First-principles data

Crystal	Symmetry	Theory	ΔH$_f$ [eV atom⁻¹]
Cr$_7$(PO$_4$)$_6$	P-1	r2SCAN+rVV10	-2.40
Cd$_2$Zn$_2$Te$_3$Se	C2	r2SCANh	-0.66
Ag$_4$ZrSe$_4$	I-42m	r2SCAN+rVV10	-0.53
Y(SeO$_3$)F	P2$_1$/c	r2SCAN+rVV10	-2.64
Cs$_2$PdS$_8$	I4$_1$/acd	r2SCAN+rVV10	-0.56
Cs$_{16}$Ag$_8$Sc$_7$AlBr$_{48}$	Fm-3m	HSEsol	-1.66
Sr$_5$Mo$_2$N$_7$	P-1	r²SCAN	-1.11
Hg$_{16}$ZnBe$_{15}$Te$_{32}$	I-4	HSEsol	-0.37